According to r²SCAN, Ca6PdSb2 (P-62m) has a unit-cell edge length a of 8.326 Å and a lattice parameter c of 4.531 Å. At the r²SCAN level, Cd substituting for Li in Li2CaGe (Fm-3m) (1 in 32) shows a unit-cell edge length a of 6.609 Å, an average nearest-neighbor distance at the 8-coordinate dopant site of 2.950 Å and a relative change in volume per atom of 0.868 %. At the HSE06 level, Ge at the O position (Ge_O) in ferroelectric lithium metatantalate (1 in every 24 substituted) shows a unit-cell edge length a of 5.233 Å, a lattice parameter c of 13.91 Å and a relative change in volume per atom of 4.805 %. At the r²SCAN level, Pt at the Cu position (Pt_Cu) in barium copper oxide Ba2CuO3 (No. 71) (1 in every 5 substituted) shows a unit-cell edge length a of 3.815 Å, a lattice parameter b of 4.124 Å, a lattice parameter c of 13.09 Å, an average nearest-neighbor distance at the 4-coordinate dopant site of 2.063 Å and a relative change in volume per atom of 0.871 %. According to r²SCAN, the barium scandium hafnium oxide BaSc2HfO6 (No. 26) has a unit-cell edge length a of 8.218 Å, a lattice parameter b of 5.416 Å and a lattice parameter c of 5.669 Å. At the PBEsol level, Sc at the Pt position (Sc_Pt) in isoferroplatinum (FePt3) (1 in every 24 substituted) (remark: not the ground state) shows a unit-cell edge length a of 3.865 Å, an average nearest-neighbor distance at the 12-coordinate dopant site of 2.746 Å and a relative change in volume per atom of 0.554 %. At the r²SCAN level, AsGe2La6Te3 (No. 2) shows a unit-cell edge length a of 4.488 Å, a lattice parameter b of 9.102 Å and a lattice parameter c of 10.15 Å. At the r²SCAN level, Zr at the Sc position (Zr_Sc) (site 2 of 3) in ordered YSc1.5Al0.5N3 (No. 5) (1 in every 12 substituted) shows a unit-cell edge length a of 5.645 Å, a lattice parameter b of 9.736 Å, a lattice parameter c of 5.614 Å, an average nearest-neighbor distance at the 6-coordinate dopant site of 2.246 Å and a relative change in volume per atom of 0.205 %.